Computed values

LDA gives TaNb2P3 (Immm) an electronic density of states near the Fermi level (within about 0.2 eV) of 0.634 states/eV per atom. r2SCAN gives SbAlPAs (#25) an electronic density of states near the Fermi level (within about 0.2 eV) of 0.231 states/eV per atom and an average Fermi velocity of 5.963 10⁵ m/s. PBE+D3(BJ) gives TaReS₂Se₂ (#187) an electronic density of states near the Fermi level (within about 0.2 eV) of 0.735 states/eV per atom. PBEsol gives tantalum monosulfide (#187) an electronic density of states near the Fermi level (within about 0.2 eV) of 0.597 states/eV per atom and an average Fermi velocity of 6.508 10⁵ m/s. LDA predicts that titanium aluminide (#187) (-0.8% (112̄0) biaxial strain) has an electronic density of states near the Fermi level (within about 0.2 eV) of 1.309 states/eV per atom and an average Fermi velocity of 2.864 10⁵ m/s. PBEsol predicts that TiCo2Bi (Fm-3m) has an electronic density of states near the Fermi level (within about 0.2 eV) of 1.336 states/eV per atom, an average Fermi velocity of 1.405 10⁵ m/s, a spin polarisation in the vicinity of the Fermi level of -64.36 % and a maximum spin magnetic moment on a single atom of 0.882 μ_B. PBEsol gives RuGa (Pnma) an electronic density of states near the Fermi level (within about 0.2 eV) of 1.082 states/eV per atom. PW91 predicts that LuCo₃B₂ (#191) (cell parameters taken from LuOs₃B₂) has an electronic density of states near the Fermi level (within about 0.2 eV) of 0.551 states/eV per atom, a spin polarisation in the vicinity of the Fermi level of -2.31 % and a maximum spin magnetic moment on a single atom of 0.239 μ_B. PBE gives TiMoN (#109) (ε_[100] = -1.2%, uniaxial) an electronic density of states near the Fermi level (within about 0.2 eV) of 0.829 states/eV per atom, an E_strained − E_unstrained of 1.319 meV per atom and a uniaxial stress (tension positive) of -2.565 GPa. PBE predicts that CoRu (Pm-3m) (on the lattice of CoFe) has an electronic density of states near the Fermi level (within about 0.2 eV) of 1.580 states/eV per atom, an average Fermi velocity of 3.320 10⁵ m/s, a spin polarisation in the vicinity of the Fermi level of -52.73 %, an elastic modulus C11 of 258.3 GPa, an elastic modulus C12 of 417.3 GPa and an elastic modulus C44 of 225.8 GPa. LDA gives FeNiCdZn (Pmm2) (+2.4% biaxial strain in the (001) plane) an electronic density of states near the Fermi level (within about 0.2 eV) of 0.806 states/eV per atom, an average Fermi velocity of 2.701 10⁵ m/s, a spin polarisation in the vicinity of the Fermi level of -57.93 % and a maximum spin magnetic moment on a single atom of 2.605 μ_B. LAK predicts that WSi (#65) (cell parameters taken from TiSi) has an electronic density of states near the Fermi level (within about 0.2 eV) of 0.696 states/eV per atom and an average Fermi velocity of 7.102 10⁵ m/s. PBE predicts that MnPdNiGe (F-43m) has an electronic density of states near the Fermi level (within about 0.2 eV) of 0.581 states/eV per atom, an average Fermi velocity of 4.800 10⁵ m/s, a spin polarisation in the vicinity of the Fermi level of -17.23 % and a maximum spin magnetic moment on a single atom of 3.664 μ_B. PBE+D3(BJ) predicts that Au₂InSnSb₂ (#160) (ε_[0001] = -1.5%, uniaxial) has an electronic density of states near the Fermi level (within about 0.2 eV) of 0.414 states/eV per atom. LDA predicts that HfTi₂N₃ (#139) (+0.75% (001) biaxial strain) has an electronic density of states near the Fermi level (within about 0.2 eV) of 0.389 states/eV per atom. TPSS predicts that Pt₂Al₃ (#164) has an electronic density of states near the Fermi level (within about 0.2 eV) of 0.175 states/eV per atom. AM05 gives Li₂TiMoO₆ (#123) (remark: doubtful) an electronic density of states near the Fermi level (within about 0.2 eV) of 0.068 states/eV per atom. WC gives eta-AuSn₄ (#68) (cell parameters taken from CuSn₄) an electronic density of states near the Fermi level (within about 0.2 eV) of 0.438 states/eV per atom. PBEsol predicts that L12 Fe₃Pt has an electronic density of states near the Fermi level (within about 0.2 eV) of 1.096 states/eV per atom, an average Fermi velocity of 3.260 10⁵ m/s, a spin polarisation in the vicinity of the Fermi level of -47.20 %, a Hill shear modulus of 54.70 GPa, an E_Hill of 150.2 GPa and an elastic modulus C11 of 224.8 GPa. PW91 predicts that InTe (Fm-3m) (-1% uniaxial strain along [001]) has an electronic density of states near the Fermi level (within about 0.2 eV) of 0.504 states/eV per atom and an average Fermi velocity of 9.164 10⁵ m/s. PBE gives WSiC₂ (#186) (-1.2% (101̄0) biaxial strain) an electronic density of states near the Fermi level (within about 0.2 eV) of 0.455 states/eV per atom, an E_strained − E_unstrained of 5.255 meV per atom and an average of the two in-plane principal stresses (tension taken as positive) of -5.506 GPa. vdW-DF-cx predicts that Ti2TaVSi4 (Pmm2) (+1% biaxial strain in the (001) plane) has an electronic density of states near the Fermi level (within about 0.2 eV) of 0.501 states/eV per atom. optB88-vdW predicts that CuGe (P6/mmm) has an electronic density of states near the Fermi level (within about 0.2 eV) of 0.420 states/eV per atom. revTPSS predicts that Rh6AgNi (P-6m2) has an electronic density of states near the Fermi level (within about 0.2 eV) of 1.459 states/eV per atom, a spin polarisation in the vicinity of the Fermi level of -37.53 % and a maximum spin magnetic moment on a single atom of 0.979 μ_B. rVV10 predicts that Hf₂Si₃C₃Sn₂ (#160) (cell parameters taken from Ge₂Si₃C₃Sn₂) has an electronic density of states near the Fermi level (within about 0.2 eV) of 0.267 states/eV per atom. PBEsol gives VSnS₄ (#65) (under 3 GPa) an electronic density of states near the Fermi level (within about 0.2 eV) of 0.364 states/eV per atom, a spin polarisation in the vicinity of the Fermi level of 59.86 % and a maximum spin magnetic moment on a single atom of 1.069 μ_B. PBEsol gives InBTeF₄ (#216) (remark: doubtful) an electronic density of states near the Fermi level (within about 0.2 eV) of 0.081 states/eV per atom. LDA (VWN) gives PtAgRhAl (Pmmm) an electronic density of states near the Fermi level (within about 0.2 eV) of 0.786 states/eV per atom and an average Fermi velocity of 3.466 10⁵ m/s. optB88-vdW predicts that HfNbCr2Mo4 (P4/mmm) (-1% uniaxial strain along [001]) (remark: doubtful: the average over energy may be far from the value at the Fermi level itself, and can even change the other way) has an electronic density of states near the Fermi level (within about 0.2 eV) of 0.698 states/eV per atom. LAK predicts that Ca2HfNbO6 (P4/mmm) (on the lattice of Sr2HfNbO6) has an electronic density of states near the Fermi level (within about 0.2 eV) of 0.251 states/eV per atom. RPBE predicts that a 2D slab of TaWTe₄ has an electronic density of states near the Fermi level (within about 0.2 eV) of 0.649 states/eV per atom. PBEsol gives W2O3Se3 (Cmmm) an electronic density of states near the Fermi level (within about 0.2 eV) of 0.328 states/eV per atom.